First-principles data

[r²SCAN] Ba6PdAu2 in Pnnm: calculated band-gap energy = 0.00 eV
[rev-vdW-DF2] PtSbTe in P213, #198: calculated band-gap energy = 0.00 eV